Calculated properties

Crystal, Case, Theory, Remark, Result
"AlMe2(OiPr) adsorbed on Ge(100)-(2×1), with one OH and one H on each dimer, and every OH on the same side of the row", "coverage 0.78 per nm², intact", r2SCAN+rVV10, -, "energy cost of deforming the surface to its adsorbed geometry 0.23 eV; deformation energy of the adsorbate 0.46 eV; adsorbate-slab interaction energy, excluding deformation energies -2.62 eV; non-local dispersion part of the adsorption energy -0.47 eV"
XeF2 adsorbed on bare In0.5Ga0.5As(110), "coverage 0.69 per nm², intact", r2SCAN+rVV10, "the alloy is an ordered stand-in; at best metastable, as a reacted form is lower in r2SCAN+rVV10", "energy cost of deforming the surface to its adsorbed geometry 0.03 eV; deformation energy of the adsorbate 0.09 eV; adsorbate-slab interaction energy, excluding deformation energies -0.79 eV; non-local dispersion part of the adsorption energy -0.18 eV; zero-point energy change upon adsorption (ΔZPE) 0.00 eV; highest harmonic wavenumber of the adsorbate 513 cm-1"